Simulation summary

When interstitial H near the interface of amorphous Al2O3 on SnO(001) (0.0 Å into SnO from interface 1, charge +1 configuration bonded to 1 O, charge -1 configuration bonded to 1 Sn) is calculated with TASK (remark: one site in one model; a metastable level in HSE06; includes a wider rearrangement of the stack; the H stays a proton, with its electrons on the stack's own atoms; the same calculation in HSE06 missed its lab check), the ε(0/-1) − E_VBM, SnO is 0.04 eV.